Computed values

SnF$_4$ bulk (space group I4/mmm), etch reaction SnF4(s) + 3 CH3COOH(g) → SnF(CH3COO)3(g) + 3 HF(g) by rev-vdW-DF2//r²SCAN+rVV10 (remark: only r2SCAN+rVV10 has a lab check's verdict) => ΔE$_{rxn}$ per atom removed (overall reaction) 0.84 eV
monoclinic hafnium oxide, tin atom occupying a hafnium lattice site next to the hydrogen interstitial, net spin 0 μB at charge -1 and 1 μB at charge -2, in a metastable form at charge -1 by DD-r²SCAN (remark: one charge is never the lowest (negative U); the pair isn't bound at some charges) => (-1/-2) CTL above the VBM 5.48 eV, (-1/-2) CTL below the CBM 1.10 eV
titanium disilicide (space group Cmcm, No. 63), chromium atom occupying a silicon lattice site, the lowest of the inequivalent sites by PBEsol on r²SCAN geometries (remark: not checked against measurements) => defect formation energy of dissolved Cr, chemical potentials fixed by bulk Cr and bulk Si 1.48 eV
CH$_3$O adsorbed on the (10$\bar{1}$5) surface of ruthenium precovered with 1.2 dmbd per nm², 1.69 nm² cell, dmbd: 2,3-dimethylbutadiene by RPBE//rev-vdW-DF2 (remark: the same calculation in rev-vdW-DF2 missed its lab check on clean surfaces) => reaction energy to form it from the gases CH$_4$, H$_2$O and H$_2$ 0.66 eV
wurtzite aluminum nitride, iridium atom occupying an aluminum lattice site, net spin 2 μB at charge -2 and 1 μB at charge -3, in a metastable form at charge -3 by DD-r²SCAN => (-2/-3) CTL above the VBM 5.73 eV, (-2/-3) CTL below the CBM 0.91 eV
the reaction Pt(CO)2* → Pt(CO)* + CO* on Pt(111) by harmonic transition-state theory on r²SCAN+rVV10//rev-vdW-DF2 (remark: the same calculation in rev-vdW-DF2 missed its lab check on barriers) => log10 k$_f$(200 °C) in s⁻¹ 11.2, log10 k$_f$(300 °C) in s⁻¹ 11.5, log10 k$_f$(400 °C) in s⁻¹ 11.7, lg(k$_{rev}$/s⁻¹) at 300 °C, site-normalised, unit coverages 9.7
initially bare Si(100), with buckled dimers (p(2×2)), after adsorbing 10.2 N per nm², reaction NH3(g) → N(surface) + 3/2 H2(g), 1.18 nm² cell by r²SCAN+rVV10 (remark: this method missed its lab check on metals; a rebuilt layer, which a real surface needn't reach) => mean differential reaction energy over the range from zero to this coverage -0.57 eV
rutile SnO$_2$(110) hydroxylated to 4.7 terminal OH and 4.7 bridging OH per nm², C atom (in C2H5Zn; bonded to 3 H and C) of the adsorbed product of the step O-H* + ZnEt2 → O-ZnEt* + C2H6, coverage 0.78 per nm² by r²SCAN ΔSCF on r²SCAN+rVV10 geometries (remark: not checked against measurements; the product may have lower forms) => C 1s chemical shift with respect to C bonded to 3 H and C in diethylzinc vapor -0.91 eV, initial-state part of the C 1s shift (relative to C bonded to 3 H and C in gaseous ZnEt2) 0.11 eV, final-state (screening) part of the C 1s shift relative to C bonded to 3 H and C in gaseous ZnEt2 -1.02 eV
GaN(0001) with 7.6 × 10¹⁴ HF/cm² adsorbed on an initial termination of 75% Ga–OH and 25% Ga–H$_2$O, reaction HF(g) → HF(surface, split or whole), 1.05 nm² cell by r²SCAN+rVV10 (remark: not checked against measurements; a rebuilt layer, which a real surface needn't reach; the polar slab has an unscreened field; the starting surface has a lower form) => mean differential reaction energy over the range from zero to this coverage -1.30 eV, mean ΔE$_{rxn}$ from 5.7 nm⁻² up to this coverage -1.21 eV
hydrogen interstitial defect in a-In-Si-O, In/Si = 14/1, Fermi level at the conduction band minimum, against ½H2 by DD-PBE0 (remark: a learned potential made the glass; not checked against measurements; some of its traps are shallow in r2SCAN, and may ionise in a larger cell) => site-to-site variation (standard deviation) of ΔH$_f$ for the defect with charge -1 0.49 eV
alpha-Al2O3 (space group R-3c), Tc on Al's site, charge +3, spin 1/2, about C1 symmetry, nucleus: Al with 6 O at 1.81 to 2.08 Å, 3.61 Å from the atom with the most spin by HSE06 hybrid DFT => quadrupole coupling constant C$_Q$(²⁷Al) 4.69 MHz, asymmetry parameter of the electric-field-gradient (EFG) tensor 0.12, atomic spin population (Voronoi partitioning) 0.004 electrons, s-orbital spin population in the atom's PAW sphere 0.001 electrons, PAW-sphere p spin population of the atom 0.001 electrons, d-projected spin magnetization within the atom's PAW sphere 0.001 electrons
diamond-cubic Ge (space group Fd-3m), interstitial Cr, at the measured lattice, charge +1, spin 5/2, about Td symmetry, nucleus: Ge with 4 Ge at 2.45 Å, 6.19 Å from the atom with the most spin, mean of 12 alike by r²SCAN on HSE06 geometries (remark: the isotropic part lacks core polarization) => ⁷³Ge isotropic HF parameter a -0.63 MHz, ⁷³Ge axial hyperfine parameter b (defined by A∥ = a + 2b) -0.03 MHz
ZnO in the flat-layer P6_3/mmc-type hexagonal structure (planarity imposed), 25% of cation sites occupied by Be, clamped to the wurtzite phase's (0001) plane at +2% biaxial strain, one quasi-random Zn36Be12O48 cell by r²SCAN+rVV10 => cell volume divided by the number of cation sites 20.58 Å3, c/a axial ratio 1.520, average in-plane stress (positive = tensile, negative = compressive) -4.7 GPa
perovskite SrZrO3 with 2 Bi for Sr and 1 Sr vacancy in 8 formula units, lowest arrangement found, stress-free, space group Pm, pseudocubic axes a ≤ b ≤ c, single domain at 0 K and fixed strain by DFT (PBEsol) (remark: not checked against measurements; the cell is polar, so this may be a frozen ferroelectric's response) => a-axis relative permittivity between −1 and +1 MV/cm 51.1, change in a-axis polarization from 0 to 1 MV/cm 4.44 μC cm⁻², W$_{st}$ (1 MV/cm, E ∥ a) 2.22 J/cm³
thermal AB-cycle ALD of Mo$_5$Si$_3$ (A = MoOCl$_4$, B = Si$_3$H$_8$) on Si-terminated Mo$_5$Si$_3$(110), doses: 10 Pa for 2 s then 100 Pa for 10 s, with 5 s purges by a mean-field microkinetic model on optB88-vdW//rev-vdW-DF2 (worse than guessing on published processes) (remark: this model missed its lab check; saturation is unsure, as dense layers rebuild the surface; no growth of Mo5Si3, with solid SiO2 favoured; that may be false, as this functional puts deposition too far uphill) => net Mo atom uptake per ALD cycle at 100 °C 0.00 atoms/nm², net Si atom uptake per ALD cycle at 100 °C 0.0050 atoms/nm², net Mo atom uptake per ALD cycle at 200 °C 0.00 atoms/nm², net Si atom uptake per ALD cycle at 200 °C 0.00 atoms/nm², net Mo atom uptake per ALD cycle at 300 °C 0.00 atoms/nm², net Si atom uptake per ALD cycle at 300 °C 0.00 atoms/nm²
zincblende indium phosphide (space group F$\bar{4}$3m, No. 216), magnesium atom occupying an indium lattice site next to a silicon atom occupying an indium lattice site, charge 0, atom: P with 1 Si at 2.27 Å, 1 Mg at 2.58 Å and 2 In at 2.60 Å, 2.3 Å from the defect by PBEsol ΔSCF on r²SCAN geometries (remark: such values missed their lab check, which had only other elements; one k-point can split like atoms by about 0.3 eV) => binding-energy shift of the P 2p photoemission peak from its position in the defect-free material 0.12 eV